Computed values

## monoclinic ZrO$_2$ in #14, N$_{\mathrm{O}}$-N$_{\mathrm{O}}$ associate, charge +1, at a 3-fold site of O, C1 symmetry, local vibrational mode: the only one, mainly a stretch of N-N
DFT-r2SCAN results
fraction of the mode's kinetic energy on one of the two N atoms of the defect: 0.50
fractional contribution to the mode's kinetic energy from the defect's other nitrogen atom: 0.50

## ordered Hf$_{0.5}$Zr$_{0.5}$O$_2$ in #7, W$_{\mathrm{Hf}}$-H$_{\mathrm{i}}$ associate, polar orthorhombic phase, Hf and Zr in alternate (001) planes, charge +1, C1 symmetry, local vibrational mode: the 3rd highest of 3, a bend or wag of H across its bond to O
DFT-r2SCAN results
remark: may lie within the host's longitudinal optical band
KE(defect H)/KE(mode): 0.82
fractional contribution to the kinetic energy of the mode from one oxygen atom located 0.97 Å from the defect hydrogen: 0.06

## MgO in Fm-3m, B on Mg's site next to Sc on Mg's site, charge +2, Cs symmetry, local vibrational mode: the 2nd highest of 4
DFT-r2SCAN results
KE(defect B)/KE(mode): 0.74
fractional contribution to the mode's kinetic energy from the largest contributor of 3 oxygen atoms 1.41 Å from the defect's boron: 0.14
fractional contribution to the mode's kinetic energy from the 2nd largest contributor of 3 oxygen atoms 1.41 Å from the defect's boron: 0.06
kinetic energy distribution (KED) fraction for the 3rd most contributing of 3 O atoms located 1.41 Å from the defect B: 0.03
angle between ⟨111⟩ and the displacement of the defect B atom: 20 deg

## cubic Y$_2$O$_3$, N$_{\mathrm{O}}$, charge +4, C1 symmetry, local vibrational mode: the 3rd highest of 3, mostly of atoms other than the defect's N
DFT-r2SCAN results
fractional contribution to the kinetic energy of the mode from one oxygen atom located 1.36 Å from the defect nitrogen: 0.45
fractional contribution to the kinetic energy of the mode from one oxygen atom located 1.37 Å from the defect nitrogen: 0.45
KE(defect N)/KE(mode): 0.06

## wurtzite GaN in P63mc, B on Ga's site next to interstitial N, charge +3, Cs symmetry, local vibrational mode: the 10th highest of 13, in a phonon gap
DFT-r2SCAN results
fractional contribution to the kinetic energy of the mode from one nitrogen atom located 1.45 Å from the defect boron: 0.39
KE(defect B)/KE(mode): 0.22
E$_{kin}$(atom)/E$_{kin}$(mode) for N at 1.32 Å from the defect N (larger ratio of 2 such atoms): 0.11
fraction of the mode's kinetic energy on an N atom 1.32 Å from the defect N (smaller fraction of 2 such atoms): 0.10
fractional contribution to the kinetic energy of the mode from one nitrogen atom located 1.46 Å from the defect boron: 0.04
angle between the c axis and the displacement of the defect B atom: 88 deg

## cubic BAs in F-43m, Be on B's site next to interstitial H, charge 0, Cs symmetry, local vibrational mode: the 2nd highest of 5, mainly a stretch of As-H
DFT-r2SCAN results
KE(defect H)/KE(mode): 0.91
KE(defect Be)/KE(mode): 0.06
fractional contribution to the kinetic energy of the mode from one arsenic atom located 1.65 Å from the defect hydrogen: 0.02
angle between ⟨110⟩ and the displacement of the defect H atom: 16 deg

## ZnO, Al$_{\mathrm{Zn}}$-Sn$_{\mathrm{Zn}}$ associate, charge +1, Cs symmetry, local vibrational mode: the 6th highest of 7, in a phonon gap
DFT-r2SCAN results
remark: the structure may be metastable in r2SCAN
KE(defect Al)/KE(mode): 0.29
mode kinetic energy fraction on O at 1.78 Å from the defect Al atom (higher value of 2 such neighbors): 0.13
proportion of the vibrational mode's kinetic energy carried by an O neighbour 1.78 Å away from the Al of the defect (lesser share of 2 such neighbours): 0.12
fractional contribution to the kinetic energy of the mode from one oxygen atom located 1.79 Å from the defect aluminum: 0.07
normalized kinetic energy distribution (KED) weight of the Zn atom contributing most to the mode out of 3 nearby: 0.07
fraction of the mode's kinetic energy on a nearby Zn atom (2nd largest contribution among 3 such atoms): 0.06